Calculated properties

Q: What does r2SCAN give for Y3Ir2Sn3 (Cmcm, no. 63)?
A: The permittivity at 633 nm (ε1) is 2.7 and the permittivity at 633 nm (ε2) is 13.

Task: estimate the r2SCAN+rVV10 shifted to the HSE06 gap result for CdZnTe2 (P-4m2).
Answer: theoretical onset above band gap 0.06 eV, onset of direct absorption at 10 per μm 3.01 eV, direct absorption at 589 nm 3.0 per μm and efficiency of an ideal solar cell 0.5 μm thick by direct absorption 24.1 %